Computed values

With r2SCAN meta-GGA, we obtain for Pd3SnSb (space group Cm, #8) a 4d-projected electron count per Pd site in the occupied bands of 9.4, a band center ε_4d − E_F of occupied Pd states of -3.30 eV, a 5s-projected electron count per Sn site in the occupied bands of 1.4, a band center ε_5s − E_F of occupied Sn states of -7.99 eV, a 5p-projected electron count per Sn site in the occupied bands of 2.5 and a band center ε_5p − E_F of occupied Sn states of -3.84 eV.

Calculations on C20H18OS (space group P2_1, #4) with r²SCAN+rVV10 yield a 3p-projected electron count per S site in the occupied bands of 3.7 and a barycentre of the filled part of the S 3p band referenced to the valence band edge E_v of -3.44 eV.

Calculations on K2NiPuO6 (space group I4/mmm) with r²SCAN+U yield a 3p-projected electron count per K site in the occupied bands of 5.9, a barycentre of the filled part of the K 3p band referenced to the valence band edge E_v of -11.43 eV, a 3d-projected electron count per Ni site in the occupied bands of 8.0, a barycentre of the filled part of the Ni 3d band referenced to the valence band edge E_v of -3.69 eV, a 6d-projected electron count per Pu site in the occupied bands of 1.7 and a barycentre of the filled part of the Pu 6d band referenced to the valence band edge E_v of -3.58 eV.

With r2SCAN meta-GGA, we obtain for Cu3Nb(PO4)4 (space group Pm) a 3d-projected electron count per Cu site in the occupied bands of 9.1, a band center ε_3d − E_F of occupied Cu states of -2.70 eV, a 4d-projected electron count per Nb site in the occupied bands of 2.5, a band center ε_4d − E_F of occupied Nb states of -5.96 eV, a 3p-projected electron count per P site in the occupied bands of 1.0 and a band center ε_3p − E_F of occupied P states of -6.12 eV.

With r²SCAN+rVV10, we obtain for La3BiNTe (space group P2_1/m, #11) a 5d-projected electron count per La site in the occupied bands of 1.8, a band center ε_5d − E_F of occupied La states of -2.73 eV, a 4f-projected electron count per La site in the occupied bands of 0.2, a band center ε_4f − E_F of occupied La states of -2.31 eV, a 6s-projected electron count per Bi site in the occupied bands of 1.6 and a band center ε_6s − E_F of occupied Bi states of -10.71 eV.

With r²SCAN+U, we obtain for Rb4Cu3HgF12 (space group Im-3m, #229) a 4p-projected electron count per Rb site in the occupied bands of 6.0, a barycentre of the filled part of the Rb 4p band referenced to the valence band edge E_v of -8.96 eV, a 3d-projected electron count per Cu site in the occupied bands of 9.1, a barycentre of the filled part of the Cu 3d band referenced to the valence band edge E_v of -3.85 eV, a 5d-projected electron count per Hg site in the occupied bands of 9.9 and a barycentre of the filled part of the Hg 5d band referenced to the valence band edge E_v of -5.83 eV.

Calculations on C6H8BKN4 (space group Cmc2_1, #36) with r²SCAN+rVV10 yield a 2p-projected electron count per N site in the occupied bands of 3.4, a barycentre of the filled part of the N 2p band referenced to the valence band edge E_v of -3.69 eV, a 1s-projected electron count per H site in the occupied bands of 0.8 and a barycentre of the filled part of the H 1s band referenced to the valence band edge E_v of -4.92 eV.

With r²SCAN+rVV10, we obtain for BaAlAs2 (space group Immm, #71) a 5p-projected electron count per Ba site in the occupied bands of 6.0, a band center ε_5p − E_F of occupied Ba states of -13.03 eV, a 3p-projected electron count per Al site in the occupied bands of 1.9, a 4s-projected electron count per As site in the occupied bands of 1.6, a band center ε_4s − E_F of occupied As states of -10.21 eV and a 4p-projected electron count per As site in the occupied bands of 4.1.

Calculations on Tl2MnSb2S6 (space group C2/m, #12) with r²SCAN+rVV10 yield a 6s-projected electron count per Tl site in the occupied bands of 1.8, a band center ε_6s − E_F of occupied Tl states of -4.88 eV, a 6p-projected electron count per Tl site in the occupied bands of 1.0, a 3d-projected electron count per Mn site in the occupied bands of 5.3, a band center ε_3d − E_F of occupied Mn states of -3.21 eV and a 5s-projected electron count per Sb site in the occupied bands of 1.8.

With r²SCAN+rVV10, we obtain for C4H4O5N (space group P-1, #2) a 2p-projected electron count per C site in the occupied bands of 2.0, a barycentre of the filled part of the C 2p band referenced to the valence band edge E_v of -5.57 eV, a 1s-projected electron count per H site in the occupied bands of 0.4, a barycentre of the filled part of the H 1s band referenced to the valence band edge E_v of -7.36 eV, a 2p-projected electron count per O site in the occupied bands of 4.7 and a barycentre of the filled part of the O 2p band referenced to the valence band edge E_v of -3.56 eV.

With r2SCAN meta-GGA, we obtain for La5Si2BO13 (space group Pm, #6) a 5d-projected electron count per La site in the occupied bands of 1.1, a barycentre of the filled part of the La 5d band referenced to the valence band edge E_v of -2.64 eV, a 4f-projected electron count per La site in the occupied bands of 0.2, a barycentre of the filled part of the La 4f band referenced to the valence band edge E_v of -1.70 eV, a 3p-projected electron count per Si site in the occupied bands of 0.8 and a barycentre of the filled part of the Si 3p band referenced to the valence band edge E_v of -4.33 eV.

Calculations on La2Ir4AlGe3 (space group P-4m2) with r2SCAN meta-GGA yield a 3p-projected electron count per Al site in the occupied bands of 1.9, a band center ε_3p − E_F of occupied Al states of -3.91 eV, a 4s-projected electron count per Ge site in the occupied bands of 1.3, a band center ε_4s − E_F of occupied Ge states of -9.50 eV, a 4p-projected electron count per Ge site in the occupied bands of 2.8 and a band center ε_4p − E_F of occupied Ge states of -4.02 eV.

Calculations on Ag3Bi4S8 (space group C2/m, #12) with r2SCAN meta-GGA yield a 4d-projected electron count per Ag site in the occupied bands of 9.8, a band center ε_4d − E_F of occupied Ag states of -3.36 eV, a 6s-projected electron count per Bi site in the occupied bands of 1.9, a band center ε_6s − E_F of occupied Bi states of -10.53 eV, a 6p-projected electron count per Bi site in the occupied bands of 2.2 and a 3p-projected electron count per S site in the occupied bands of 4.7.

With r²SCAN+rVV10, we obtain for C2H12FFeN6O8S2 (space group C2/c, #15) a 3d-projected electron count per Fe site in the occupied bands of 5.7, a barycentre of the filled part of the Fe 3d band referenced to the valence band edge E_v of -4.40 eV, a 2p-projected electron count per C site in the occupied bands of 1.8, a barycentre of the filled part of the C 2p band referenced to the valence band edge E_v of -5.93 eV, a 2p-projected electron count per O site in the occupied bands of 4.9 and a barycentre of the filled part of the O 2p band referenced to the valence band edge E_v of -3.09 eV.

Calculations on UPtIn (space group P-62m, #189) with r2SCAN meta-GGA yield a 5s-projected electron count per In site in the occupied bands of 1.0, a band center ε_5s − E_F of occupied In states of -5.97 eV, a 5p-projected electron count per In site in the occupied bands of 2.0 and a band center ε_5p − E_F of occupied In states of -2.84 eV.

With r²SCAN+rVV10, we obtain for SrLaAgSe2S (space group Cmcm) a 4d-projected electron count per Ag site in the occupied bands of 9.8, a barycentre of the filled part of the Ag 4d band referenced to the valence band edge E_v of -3.81 eV, a 5d-projected electron count per La site in the occupied bands of 1.9, a 4f-projected electron count per La site in the occupied bands of 0.2, a barycentre of the filled part of the La 4f band referenced to the valence band edge E_v of -1.21 eV and a 4p-projected electron count per Se site in the occupied bands of 4.9.